Simulation summary

formula; system; method; remark; result
single Bi adatom on a free-standing pristine GaS monolayer; -; HSE06+rVV10 on r2SCAN+rVV10 geometries; "not checked against measurements; assumes that the spin changes freely"; activation energy for penetration of the sheet from the site where it lands 3.19 eV
the reaction CCHCHCC(CHC)CHO* → CCHCCHO* + CCHCHC* on Ru(10-15); -; harmonic transition-state theory on optB88-vdW//rev-vdW-DF2; the same calculation in rev-vdW-DF2 missed its lab check on barriers; "base-10 logarithm of the forward reaction rate constant in s⁻¹ at 200 °C 6.8; base-10 logarithm of the forward reaction rate constant in s⁻¹ at 300 °C 8.0; base-10 logarithm of the forward reaction rate constant in s⁻¹ at 400 °C 8.8; log10 of the reverse rate coefficient in s⁻¹ per surface site at 300 °C, for unit coverages of the reacting species 1.9"
water-solvated [Y(HO2)2(OH)(H2O)3] complex; "distorted dodecahedral, singlet, ligand bound by 2 O and 2 OH, protonated at coordinated O ×2; ligand, in any protonation state: peroxide"; ωB97M-V/SMD//B3LYP-D4 with no outer waters; -; "IAO partial charge of Y 1.37 e; IAO fragment charge averaged over the HO2 ligands -0.58 e; mean IAO charge of the aqua ligands 0.14 e; intrinsic atomic orbital (IAO) charge of the hydroxo ligand -0.62 e; highest IAO charge on any H atom 0.432 e"
a-InGaZnO4 at a low density of 5.53 g/cm³; "O atom (bonded to 1 In and 2 Zn; 1.88 Å from the defect) at interstitial H (charge -1; as a hydroxyl; nearest metals Zn at 2.3 Å, In at 2.5 Å, In at 2.6 Å, In at 3.0 Å and Ga at 3.5 Å)"; LAK on r2SCAN geometries; "such values missed their lab check; a learned potential made the glass; metals trap two of the electrons, and in HSE06 such forms are almost never as stable as charge +1; includes a lasting rearrangement of the glass"; ¹⁷O C_Q 3.23 MHz
reaction CH3* + O* → CH2* + OH* on the Rh(211) surface; -; harmonic transition-state theory on r2SCAN+rVV10//rev-vdW-DF2; "the same calculation in rev-vdW-DF2 missed its lab check on barriers; the slab's lower magnetic state isn't used"; "log10 of the forward rate constant in s⁻¹ at 200 °C, per site at unit coverages 1.9; log10 of the forward rate constant in s⁻¹ at 300 °C, per site at unit coverages 3.7; log10 of the forward rate constant in s⁻¹ at 400 °C, per site at unit coverages 5.0; log10 of the reverse rate coefficient in s⁻¹ per surface site at 300 °C, for unit coverages of the reacting species 1.7"
gaseous HfCpH; name: (cyclopentadienyl)hydridohafnium; r2SCAN-D4//ωB97X-D3(BJ); "not checked against measurements; a ground state's spin is unsure; a structure keeps a stray imaginary mode"; "ionisation energy (vertical) 6.69 eV; adiabatic ionization potential 6.13 eV; vertical first electron affinity 0.41 eV; adiabatic electron affinity EA_ad 0.44 eV"
gas-phase dissociation LaCl2(NMe2) → LaCl2 + NMe2; -; CCSD(T)//ωB97X-D3(BJ); not checked against measurements; 0 K bond dissociation energy 3.81 eV
bare (110) face of RuAl; "surface Ru atom (bonded to 6 Al and 4 Ru, and to 2 C of the adsorbate; 0.2 Å above the adsorbate-free surface's top heavy atom; one of 2 alike) beside intact adsorbed pyridine, adsorption density 1.00 nm⁻²"; r2SCAN+rVV10; -; "d_min(Ru–Al) 2.57 Å; length of the longest ruthenium–aluminum bond 2.73 Å; shortest Ru–Ru bond length 2.97 Å; largest bonded Ru–Ru distance 3.11 Å; shortest Ru–C bond length to the adsorbate 2.18 Å; length of the longest ruthenium–carbon bond to the adsorbed species 2.34 Å"
magnesium monoxide (MgO); complex of a Mg monovacancy and a Mg monovacancy (VMg–VMg), charge -2, spin 1, about D2h symmetry, nucleus: O with 4 Mg at 2.04 to 2.11 Å, with the most spin, mean of 2 alike; HSE06; -; "¹⁷O isotropic hyperfine coupling constant -21.2 MHz; ¹⁷O anisotropic HFCC A_aniso (A∥ = A_iso + 2A_aniso) -61.3 MHz; ¹⁷O quadrupole coupling constant -15.5 MHz; EFG asymmetry (V_xx − V_yy)/V_zz 0.10; atomic spin population (Voronoi partitioning) 0.826 electrons; N_s↑ − N_s↓ in the atom's PAW sphere 0.012 electrons"
cubic SiC (3C, F-43m) doped with 7.6×10²⁰ cm⁻³ Te (1.56% of the C sites); periodic dopants in the neutral charge state, lattice vectors of the r2SCAN-relaxed undoped host, spin-orbit effects omitted; TASK on r2SCAN geometries; not checked against measurements; "v_doped/v_undoped (band velocity at the Fermi surface, supercell folding corrected) 1; unfolded spectral weight at the Fermi wave vector k_F 70 %; Te band character at E_F 3.8 %; pre-doping band weight on the replaced atom at E_F 0.4 %"
Σ9 (771)/(-5-57)[1-10] asymmetric tilt grain boundary in diamond-cubic Si; -; r2SCAN; "not checked against measurements; a lower structure may exist; may depend on the cell's size"; work of separation (W_sep) 2.75 J m-2
germanium (Ge); interstitial vanadium, N↑ − N↓ equivalent to 3 μB at q = +2 and 4 μB at q = +1; DD-r2SCAN; such barriers missed their lab check, and real ones can be far lower; "classical hole trapping barrier from configuration-coordinate potential energy curves, defect charge +1 before capture 1.39 eV; Marcus hole-capture barrier, q = +1 1.29 eV"